Simulation summary

Q: What does r2SCAN on HSE06 geometries give for the vacancy–Ge complex (V$_\text{Ga}$–Ge$_\text{Ga}$) in wurtzite GaN in P6$_{3}$mc, No. 186 (charge 0, spin 1, about C1 symmetry, nucleus: Ga with 4 N at 1.92 to 1.95 Å, 1.93 Å from the atom with the most spin) (remark: the isotropic part lacks core polarization; in a test radical the isotropic part was over 25% off the all-electron value)?
A: The ⁶⁹Ga isotropic hyperfine coupling is -49.2 MHz and the b(⁶⁹Ga) (axial hf term, A∥ = a + 2b) is 1.51 MHz.